{"compound": "4H-CSi", "system": "substitutional F impurity at the C site (FC), 4H phase, 1×10²⁰ cm⁻³ defects on C h sites, charge state +3, without free-carrier scattering, orientationally averaged", "method": "r2SCAN + T-matrix and Boltzmann transport", "remark": "this method missed its lab check on dopants that give free carriers; the defect's scattering is probably a little low; rough, as a distortion around the defect is nearly unstable", "lattice thermal conductivity at 300 K (free paths limited by boundaries to 20 nm) [W/(m K)]": 25.5, "lattice thermal conductivity at 300 K (free paths limited by boundaries to 100 nm) [W/(m K)]": 55.1, "lattice thermal conductivity at 300 K (free paths limited by boundaries to 1000 nm) [W/(m K)]": 93.6}
{"compound": "dipolar dissociation (DD) channel e⁻ + WCl3(OH) → Cl⁻ + [WCl2(OH)]⁺ + e⁻ (gas phase)", "method": "r2SCAN-D4//ωB97X-D3(BJ)", "remark": "not checked against measurements; a ground state's spin is unsure", "thermochemical threshold energy at 0 K [eV]": 7.88}
{"compound": "amorphous In-Ga-Zn-O (In:Ga:Zn = 3:1:2)", "system": "O atom (bonded to 1 In and 3 Zn at 1.91 to 2.28 Å), quenched structure 2, no defects", "method": "LAK on r2SCAN geometries", "remark": "such values missed their lab check; a learned potential made the glass; the sign means little, as η is near 1", "quadrupole coupling C_Q of ¹⁷O [MHz]": -2.12}
{"compound": "H2S adsorbed on GaN(0001), with OH on three in four of the top Ga atoms and H2O on the rest", "system": "coverage 0.95 per nm², intact", "method": "RPA@PBEsol//r2SCAN+rVV10", "remark": "not checked against measurements; the slab has an unscreened polarization field; the surface is metastable, as it has a lower form", "adsorption energy (negative if bound) [eV]": -0.20}